{"compound": "4-atom antimony cluster adsorbed on the α-cristobalite SiO2(101) surface bearing 2.4 trimethylsiloxy and 2.4 OH groups per nm²", "system": "lowest form found, unreacted with the surface", "method": "HSE06+D3(BJ)//r²SCAN+rVV10", "remark": "the same calculation in r2SCAN+rVV10 missed its lab check; may include a change of the surface itself", "per-atom atomisation energy of the adsorbed cluster into gas-phase atoms, leaving the clean slab [eV]": 2.46}
{"compound": "Sn 2-atom cluster on dimerized Si(100)-(2×1) carrying a single H on every dimer atom", "system": "lowest form found, unreacted with the surface", "method": "PBEsol", "remark": "the same calculation in r2SCAN+rVV10 missed its lab check; rests on an intact structure that is metastable against reacting with the surface; the program warned about an electronic state; the flat form isn't level", "per-atom atomisation energy of the adsorbed cluster into gas-phase atoms, leaving the clean slab [eV]": 2.20}